Calculated properties

formula & symmetry & method & remark & mixing energy relative to TaPt3 and MgPt3 in the I4/mmm structure [meV atom⁻¹] \\
\hline
MgTaPt6 & #65 & WC & doubtful: it includes the strain energy of another functional's geometry & -2.007 \\